DFT results

InAs, (110) film, about 9 Å thick, with Sb for the outermost As by PBEsol → theoretical band gap 0.6 eV